Simulation summary

## tetragonal Cu1 Ga1 La1 Ni1 Sn1 (space group #129)
r²SCAN results
resistivity times mean free path along worst axis: 20.4 ×10⁻¹⁶ Ω m²

## orthorhombic In1 Ir1 Sn2 (space group #63)
r²SCAN results
resistivity times mean free path along worst axis: 34.8 ×10⁻¹⁶ Ω m²

## Sc2SiC (space group C2/c)
r²SCAN results
resistivity times mean free path along worst axis: 182 ×10⁻¹⁶ Ω m²

## SrNi3Zn2 (space group P6/mmm)
r²SCAN results
resistivity times mean free path along worst axis: 21.0 ×10⁻¹⁶ Ω m²

## monoclinic Ge4 In1 Rh1 Y4 (space group #12)
r²SCAN results
resistivity times mean free path along worst axis: 88.5 ×10⁻¹⁶ Ω m²

## tetragonal Hf1 Ru2 Si1 (space group #123)
r²SCAN results
resistivity times mean free path along worst axis: 146 ×10⁻¹⁶ Ω m²

## tetragonal Pt3 Zn1 (space group #139)
r²SCAN results
resistivity times mean free path along worst axis: 39.7 ×10⁻¹⁶ Ω m²

## orthorhombic Ru2 Sc1 Si2 (space group #57)
r²SCAN results
resistivity times mean free path along worst axis: 243 ×10⁻¹⁶ Ω m²